| Compound | Symmetry | Case | Method | Remark | Result |
|---|---|---|---|---|---|
| individual copper atom adsorbed on Si(111) whose outermost atoms are each terminated by one chlorine atom | - | - | r2SCAN+rVV10 | this method missed its lab check on metal adatoms | adatom adsorption energy, E_ads = E(slab+atom) − E(slab) − E(atom) -2.108 eV |
| N-doped amorphous In-Ga-O (one N_O, In:Ga = 1:5) | - | O site, d(Ga–O) = 1.83, 1.85 Å and d(In–O) = 2.13 Å in the defect-free cell | r²SCAN | a learned potential made the glass; not checked against measurements, and a related check on crystals missed; one site in one model | (1+/1-) thermodynamic transition level above the valence band edge 1.01 eV |
| amorphous InZnO_x (In/Zn = 1/3) | - | O atom (neighbours Zn at 1.97 Å (which has 4 O), Zn at 1.99 Å (4 O), Zn at 1.99 Å (4 O), In at 2.16 Å (5 O)), quenched structure 1, no defects, broadening of 1 eV, energy axis shifted so the ZnO peak matches experiment | r2SCAN with a full core hole | not checked against measurements; a learned potential made the glass | X-ray absorption cross-section σ at O K-edge peak 1 of 5 0.94 Mb; peak absorption cross section at the oxygen K edge (2nd peak out of 5) 1.18 Mb; O K-edge XANES peak cross-section (peak 3 of 5) 0.65 Mb; O K-edge XAS peak cross-section (peak 4 of 5) 0.53 Mb; O K-edge XAS peak cross-section (peak 5 of 5) 0.37 Mb |
| single Pd adatom on a pseudomorphic Pd overlayer one atomic layer thick on Ru(0001) | - | - | r2SCAN+rVV10 | not checked against measurements; the added element's arrangement is assumed | hopping barrier along the easiest diffusion direction 0.088 eV |
| the aqueous cleavage of the Ge-H bond of GeH(GeH3)2-H (a cluster model of germanium) by F⁻ | - | 1 further explicit water, etchant at 1 mol/L, direct path with no adduct | PBE0-D3(BJ)/SMD//B3LYP-D4 | this method missed its lab check; with so few waters the separated reactants lie too high, so the etchant seems too reactive; ωB97M-V's barriers for Ge and SiGe are far above those from measured etch rates | Gibbs free energy of activation ΔG‡ at 25 °C for the greatest climb from the reactants or any previously reached minimum 148.8 kJ mol⁻¹; log₁₀(k_TST/s⁻¹) per bond (25 °C, [etchant] = 1 M) -13.3 |
| the gas-phase dissociative electron attachment e⁻ + RuF2Cl → RuF2 + Cl⁻ | - | - | PBE0-D3(BJ)//ωB97X-D3(BJ) | not checked against measurements | reaction threshold energy from thermochemistry at 0 K -1.00 eV |
| the aqueous cleavage of the Si-Cl bond of Si(OSiH3)2(OH)-Cl (a cluster model of SiO2 with leftover Cl) by HF | - | 3 further explicit waters, etchant at 1 mol/L, associative path | ωB97M-V/SMD//B3LYP-D4 | this method missed its lab check; in ωB97M-V/SMD it lies below a neighboring minimum, so is no barrier from that side | ΔG‡(TS2) with respect to the separated reactants for Si–Cl bond scission at 25 °C 20.0 kJ mol⁻¹ |
| wurtzite gallium nitride | - | titanium interstitial, charge +2, spin 1, about C3v symmetry, nucleus: N with 4 Ga at 1.91 to 1.95 Å, 4.14 Å from the atom with the most spin, mean of 3 alike | DD-PBE0 on HSE06 geometries | - | isotropic hyperfine parameter A_iso of ¹⁴N 1.59 MHz; axial part b of the ¹⁴N hyperfine interaction (A∥ = a_iso + 2b) 0.15 MHz; ¹⁴N quadrupole coupling constant e²qQ/h 0.30 MHz; Voronoi spin population of the atom 0.005 electrons |
| InMe3 adsorbed on bare α-Al2O3(0001) | - | coverage 0.73 × 10¹⁴ cm⁻², molecular state | RPBE-D3//r2SCAN+rVV10 | not checked against measurements; at best metastable, as a reacted form is lower in r2SCAN+rVV10 | binding energy to the surface (negative if bound) -0.92 eV |
| zinc-blende ZnTe | - | tungsten interstitial | r2SCAN+rVV10 | the spin is unsure; a lower state may be missing | number of unpaired electrons per defect of charge +3 3; number of unpaired electrons per defect of charge +2 2; number of unpaired electrons per defect of charge +1 1; number of unpaired electrons per defect of charge 0 0.0; μ_W in the PAW sphere at defect charge state q = +3 2.32 Bohr magnetons; μ_W in the PAW sphere at defect charge state q = +2 1.55 Bohr magnetons |
| clean W(110) surface | - | reaction Zr(NMe2)4 → C8H23N4Zr* + H* (by C-H scission; Zr(NMe2)4 = tetrakis(dimethylamido)zirconium) at a full inhibitor layer of acetylacetone (enol) (bound by Hacac → C5H7O2* + ½ H2; 2.7 per nm²), supercell area 1.48 nm², p_gas = 10 Pa | transition-state theory on rev-vdW-DF2//r2SCAN+rVV10 | not checked against measurements; a product has no bond to the surface, and might desorb; an unconfirmed saddle; assumes that the H is carried off; with estimated vibrations | log₁₀ of the net reaction rate per surface site (s⁻¹) at 150 °C, side reactions ignored -21.9; log₁₀ of the net reaction rate per surface site (s⁻¹) at 250 °C, side reactions ignored -19.1; log₁₀ of the net reaction rate per surface site (s⁻¹) at 350 °C, side reactions ignored -17.1 |
| HfSi | Pnma | Hf-Si divacancy | PBEsol + transition-state theory with r2SCAN vibrations | the same calculation in r2SCAN missed its lab check on diffusion in compounds; a lower path may exist | log10 of the defect diffusion coefficient along the a axis in cm²/s at 300 °C -19.2 |
| amorphous In-Ga-Zn oxide (In:Ga:Zn = 1:3:6) | - | metal with the most spin at an O vacancy holding one H (charge 0; with one electron trapped on metals) | LAK on r2SCAN geometries | not checked against measurements; a learned potential made the glass; the isotropic part lacks core polarization; such forms are almost never the stable ones; most sites may ionize in a larger cell | isotropic ⁶⁷Zn hyperfine coupling (mean over 5 sites where that is Zn) 370 MHz; isotropic ⁶⁷Zn hyperfine coupling (lowest of 5 sites where that is Zn) 269 MHz; isotropic ⁶⁷Zn hyperfine coupling (highest of 5 sites where that is Zn) 456 MHz; scatter (1σ) of the isotropic ⁶⁷Zn hyperfine coupling (over 5 sites where that is Zn) 73 MHz |
| In2O3 with an amorphous structure | - | O atom (neighbours In at 2.16 Å (which has 5 O), In at 2.19 Å (5 O), In at 2.24 Å (5 O); 2.52 Å from the defect) at an O vacancy holding one H (charge -1; as H on metal; the missing O was bonded to 3 In; nearest metals In at 1.4 Å, In at 1.9 Å, In at 2.3 Å, In at 3.1 Å and In at 3.8 Å) | r2SCAN ΔSCF | not checked against measurements; a learned potential made the glass; metals trap two of the electrons, and in HSE06 such forms are almost never as stable as charge +1; without the cell's charged background, about 0.2 eV higher per unit of positive charge | O 1s chemical shift in binding energy, referenced to the average of all O sites in the defect-free film -1.20 eV |
| rutile TiO2 codoped with 1 Sr_Ti and 2 F_O per 8 f.u. | - | most stable arrangement identified, unstressed, Imm2 (No. 44), ideal rutile frame with a ≤ b | GGA-PBEsol | the same calculation in PBEsol on the r2SCAN+rVV10 structure missed its lab check | electronic contribution to the permittivity along a 5.32; ion-clamped dielectric constant along b 5.32; optical dielectric constant along the c axis 5.63 |
| InGaZnO4 (amorphous, low density, 5.53 g/cm³) | - | Zn atom (neighbours O at 1.90, 1.98 and 2.05 Å; H at 1.63 Å; nearest metal In at 3.26 Å; 1.63 Å from the defect) at an O vacancy holding two H (charge 0; as two H on metals; the missing O was bonded to 1 In, 1 Ga and 1 Zn; nearest metals Zn at 2.6 Å, In at 2.6 Å, Ga at 2.7 Å, Zn at 2.9 Å and Zn at 3.2 Å) | HSE06 on r2SCAN geometries | such values missed their lab check; a learned potential made the glass | ⁶⁷Zn quadrupole coupling constant (C_Q) -15.6 MHz; η_Q 0.84 |
| isolated neutral Sn–Ba diatomic system | - | zero of energy at infinitely separated atoms, lowest electronic state obtained | scalar-relativistic Hartree-Fock | not checked against measurements | two-body interaction energy at 1.4 Å separation 72.46 eV; two-body interaction energy at 1.5 Å separation 51.67 eV; two-body interaction energy at 1.6 Å separation 36.90 eV; two-body interaction energy at 1.8 Å separation 18.83 eV; two-body interaction energy at 2 Å separation 9.665 eV; two-body interaction energy at 2.2 Å separation 5.053 eV |
| the reaction N2H4* → NH2NH* + H* on Mo(110) precovered with 10.7 F per nm² | - | 1.12 nm² cell | rev-vdW-DF2 | this method missed its lab check on clean surfaces' barriers; the layer has a lower arrangement that the search missed; the layer rearranges into a higher form than its reference, and a lower one may exist; any barrier to entering the layer is left out | apparent activation energy relative to the gas-phase reactant -1.07 eV |
| OH-terminated amorphous SiO2 (4.1 OH nm⁻²) | - | tetrakis(dimethylamido)molybdenum adsorbed on a full inhibitor layer of acetic acid (bound by AcOH + OH* → C2H3O2* + H2O; 3.4 per nm²), surface cell area 1.45 nm² | HSE06-D3(BJ)//r2SCAN+rVV10 | not checked against measurements; one patch of a glass that a learned potential made; the slab has a lower form | non-dissociative adsorption energy (negative if bound) -0.50 eV |
| amorphous InGaO_x (In/Ga = 3/1) | - | O atom (bonded to 4 In; 3.67 Å from the defect) at an O vacancy (charge 0; the missing O was bonded to 3 In; nearest metals In at 1.7 Å, In at 2.0 Å, In at 2.1 Å, In at 3.7 Å and In at 3.7 Å) | r²SCAN | such values missed their lab check; a learned potential made the glass; the structure isn't a minimum in HSE06; it may ionize in a larger cell | ¹⁷O quadrupolar coupling constant C_Q -2.24 MHz; η_Q 0.55 |
| WF6 on bare beta-Ga2O3(010) | - | coverage 0.73 × 10¹⁴ cm⁻², molecular state | rev-vdW-DF2//r2SCAN+rVV10 | not checked against measurements; the surface is metastable, as it has a lower form; at best metastable, as a reacted form is lower in r2SCAN+rVV10; a bond of the surface opens | binding energy to the surface (negative if bound) -1.97 eV |
| amorphous In-Ga-Zn-O (In:Ga:Zn = 1:3:2) | - | O atom (bonded to 1 Ga and 2 Zn at 1.80 to 1.97 Å), quenched, defect-free, sample ID 2 | LAK on r2SCAN geometries | such values missed their lab check; a learned potential made the glass; the sign means little, as η is near 1 | ¹⁷O quadrupolar coupling constant C_Q -4.05 MHz |
| cubic scandium trialuminide | Pm-3m | cleavage on the (110) plane, L12 structure, cut between atomic planes 1.44 Å apart, with Al and Sc outermost on one side and Al on the other | r²SCAN | - | decohesion stress at 0.15 Å opening without atomic relaxation 9.51 GPa; decohesion stress at 0.3 Å opening without atomic relaxation 15.5 GPa; decohesion stress at 0.45 Å opening without atomic relaxation 18.8 GPa; decohesion stress at 0.6 Å opening without atomic relaxation 20.0 GPa; decohesion stress at 0.8 Å opening without atomic relaxation 19.2 GPa; decohesion stress at 1.05 Å opening without atomic relaxation 16.1 GPa |
| yttrium-doped Al0.75Sc0.25N, hexagonal BN-like polymorph with planarity enforced, 16.7% cation-site doping | - | epitaxially strained to the (0001) plane of the wurtzite phase at -1% biaxial strain, single Al28Sc12Y8N48 SQS | r2SCAN+rVV10 | - | ECN of Al 3.3; average bond length of Al 1.853 Å; ECN of Y 4.3; average bond length of Y 2.186 Å; ECN of Sc 4.2; average bond length of Sc 2.055 Å |
| 4H-silicon carbide | P6_3mc | complex formed by the oxygen interstitial and the oxygen interstitial, 4H polytype, charge -1, spin 1/2, about C1 symmetry, nucleus: C with 4 Si at 1.87 to 1.92 Å, 4.56 Å from the atom with the most spin | r2SCAN on HSE06 geometries | this charge is never the stable one; in a test radical the isotropic part was over 25% off the all-electron value | carbon-13 contact hyperfine coupling 24.5 MHz; dipolar part of the ¹³C hyperfine interaction, (A∥ − A_iso)/2 6.96 MHz |
| amorphous In-Ga-Zn-O (In:Ga:Zn = 1:1:4) | - | metal with a share of the trapped electrons at an O vacancy holding one H (charge -1; with two electrons trapped on metals) | HSE06 on r2SCAN geometries | such values missed their lab check; a learned potential made the glass; most sites may ionize in a larger cell; some sites include a lasting rearrangement of the glass; most sites are probably less stable than at charge +1 | zinc-67 quadrupolar coupling magnitude C_Q averaged across 10 sites where the atom is zinc 26.9 MHz; lowest absolute value of C_Q(⁶⁷Zn) across 10 Zn-occupied sites 12.7 MHz; ⁶⁷Zn C_Q magnitude (max of 10 Zn sites) 44.8 MHz; 1σ width of the distribution of zinc-67 quadrupolar coupling (C_Q) magnitudes over 10 Zn sites 13.1 MHz; size of the quadrupole coupling C_Q of ⁶⁷Zn (mean over the 3 sites where it's bonded to 2 O) 41.4 MHz; size of the quadrupole coupling C_Q of ⁶⁷Zn (mean over the 6 sites where it's bonded to 3 O) 21.2 MHz |
| unimolecular decomposition of isolated CuO⁺ to Cu and O⁺ | - | - | ωB97M-V//ωB97X-D3(BJ) | not checked against measurements | D(0 K) 7.35 eV |
| silicon-rich a-SiN:H ([H] = 13 at.%, cell composition Si52N56H16) | - | reaction Si-Si + HF → Si-F + H-Si of one molecule with one Si-Si bond, attack on Si bonded to 3 N and 1 Si at one representative 2.34 Å bond, displacing Si bonded to 3 N and 1 Si at 94°, 101° and 129° to the breaking bond | PBE0-D3(BJ) on r2SCAN+rVV10 geometries | the same calculation in r2SCAN+rVV10 missed its lab check on reaction energies; the glass is a bond-switching model; other bonds change too | energy change on reaction, starting from the free gas and the gas-free glass (negative when favoured) -0.45 eV |
| bare TiN(100) | - | 1,2-ethanedithiol adsorbed, 1.16 nm² cell | transition-state theory on rev-vdW-DF2//r2SCAN+rVV10 | not checked against measurements; its electronic state is in doubt | Arrhenius activation energy for molecular desorption (250 °C) 1.00 eV; base-10 logarithm of the rate constant for desorption of the intact molecule in s⁻¹ at 150 °C 5.4; base-10 logarithm of the rate constant for desorption of the intact molecule in s⁻¹ at 250 °C 7.7; base-10 logarithm of the rate constant for desorption of the intact molecule in s⁻¹ at 350 °C 9.2; base-10 logarithm of the rate constant for desorption of the intact molecule in s⁻¹ at 450 °C 10.3 |
| OH-terminated amorphous HfO2 (6.7 OH nm⁻²) | - | reaction ethanedithiol → C2H5S2* + H* (by S-H scission; ethanedithiol = 1,2-ethanedithiol), surface cell area 1.19 nm² | HSE06-D3(BJ)//r2SCAN+rVV10 | r2SCAN+rVV10 missed its lab check on barriers; one patch of a glass that a learned potential made | energy barrier with respect to the adsorbed state 0.36 eV; apparent activation energy relative to the separated reactants -1.01 eV |
| m-zirconia | - | mercury-for-zirconium substitution, N↑ − N↓ equivalent to 0 μB at q = 0 and 1 μB at q = -1, higher-lying local minimum at q = -1 | r²SCAN | one charge is never the lowest (negative U); one vibration describes it poorly; from an extrapolated curve; such values missed their lab check | HR factor, q = 0, starting at the q = -1 geometry 14 |
| oxidation of the Si-Si bond in the silicon cluster model Si(SiH3)F2-SiH3 by aqueous H2O2/HF | - | stepwise oxidation mechanism, with 3 additional explicit waters, etchant as a preformed complex at 1 M | PBE0-D3(BJ)/SMD//B3LYP-D4 | this method missed its lab check | Gibbs free energy of the reactant complex relative to the separated reactants at 25 °C 29.4 kJ mol⁻¹; free energy of the adduct intermediate relative to the isolated reactants at 25 °C 39.0 kJ mol⁻¹; ΔG(TS2) vs. separated reactants (Si–O formation, Si–Si and O–O scission, H transfer, 25 °C) 55.4 kJ mol⁻¹; Gibbs free energy of the product complex relative to the separated reactants at 25 °C -511.6 kJ mol⁻¹ |